crystal, space group, functional, theoretical energy gap [eV]
Li2Zr3Pt2AuIn3, "I-4m2, No. 119", HSEsol, 1.13